1. the aqueous cleavage of the Si-O bond of Si(OH)-O at a corner of the cube Si8O12, whose other corners bear H (a cluster model of SiO2) by HF2⁻, 3 further explicit waters, etchant at 1 mol/L, associative path: LC-ωPBE-D3(BJ)/SMD//B3LYP-D4 (remark: this method missed its lab check; the change with temperature is unreliable) lg(k/s⁻¹) per bond from Eyring theory at 80 °C and c(etchant) = 1 mol/L 2.3
2. InGaZnO$_{4}$ in the amorphous phase, O atom (bonded to 1 In, 1 Ga and 2 Zn; 3.96 Å from the defect) at an O vacancy holding one H (charge +1; as H on metal; the missing O was bonded to 1 In, 1 Ga and 2 Zn; nearest metals Zn at 2.1 Å, Ga at 2.1 Å, In at 2.1 Å, Zn at 2.3 Å and Zn at 3.3 Å): LAK on r²SCAN geometries (remark: such values missed their lab check; a learned potential made the glass) nuclear quadrupole coupling constant C_Q of ¹⁷O -2.25 MHz
3. a-In-Zn-O (cation ratio In:Zn = 1:3), O atom (bonded to 1 In and 3 Zn; 3.85 Å from the defect) at interstitial H (charge -1; as a hydroxyl; nearest metals Zn at 2.4 Å, Zn at 2.5 Å, Zn at 2.6 Å, Zn at 2.6 Å and Zn at 2.7 Å): HSE06 on r²SCAN geometries (remark: such values missed their lab check; a learned potential made the glass; it may ionize in a larger cell; metals trap two of the electrons, and in HSE06 such forms are almost never as stable as charge +1) nuclear quadrupole coupling constant C_Q of ¹⁷O -2.25 MHz
4. dissociation of adsorbed SiH$_{3}$OC(CH$_{3}$)(CHC(CH$_{3}$)(O)) into adsorbed SiH$_{2}$OC(CH$_{3}$)(CHC(CH$_{3}$)(O)) and an adsorbed H atom on the (110) surface of Mo: harmonic transition-state theory on r²SCAN+rVV10//rev-vdW-DF2 (remark: the same calculation in rev-vdW-DF2 missed its lab check on barriers; a lower, chelated state may have been missed; it probably has a faster way to split) log10 of the forward rate constant in s⁻¹ at 200 °C 13.0, log10 of the forward rate constant in s⁻¹ at 300 °C 13.1, log10 of the forward rate constant in s⁻¹ at 400 °C 13.1